First-principles data

crystal; space group; system; functional; remark; formation enthalpy [eV]
MgZn2O3; P-3m1; neutral vacant Mg site (Va_Mg), 48-atom supercell, elemental reference states; r2SCAN+rVV10; -; 8.20
TaVMn; Imma; neutral Mn vacancy, 36-atom cell, from the pure elements; r2SCAN+rVV10; doubtful: it includes the strain energy of another functional's geometry; 2.92
Tl2CdGeSe4; I-42m; neutral Ge-on-Se antisite, 32-atom cell, from the pure elements; OFR2; doubtful: it includes the strain energy of another functional's geometry; 2.69
TiAlN; I-4m2; neutral vacant Ti site (Va_Ti), 30-atom supercell, elemental reference states; DFT-PBEsol; -; 2.31
Ti3CS; Cmcm; neutral interstitial O atom (O_i), 30-atom supercell, elemental reference states; DFT-HSE06; doubtful: it includes the strain energy of another functional's geometry; -3.05
YRu2GeC; Cmcm; neutral C interstitial (C_i), 30-atom supercell, elemental reference states; PET-MAD-S 1.6 (machine-learned potential); -; 1.45
CoAl11; P-3m1; neutral B interstitial, 48-atom cell, Co-rich; PET-OMat-S (machine-learned potential); -; 0.93
HfTiSi; P31m; neutral vacant Hf site (Va_Hf), 27-atom supercell, elemental reference states; optB88-vdW; doubtful: it includes the strain energy of another functional's geometry; 4.29
Cd2SeTe; P3m1; neutral vacant Cd site (Va_Cd) (next to 1 Se and 3 Te), 36-atom supercell, elemental reference states; DFT-r2SCAN; -; 2.85
La2PdCu3Al4; P-4m2; neutral La antisite on the Cu site (La_Cu) (4-fold site), 40-atom supercell, elemental reference states; r2SCAN+SOC; -; 1.31
rock salt ZrN; Fm-3m; neutral interstitial H atom (H_i), 32-atom cell, N-rich growth conditions; SCAN; doubtful: it includes the strain energy of another functional's geometry; 1.34
Sn2Si2CGe3; Cmm2; neutral vacant C site (Va_C) (next to 4 Sn), 32-atom supercell, elemental reference states; DFT-HSE06; doubtful: it includes the strain energy of another functional's geometry; -0.88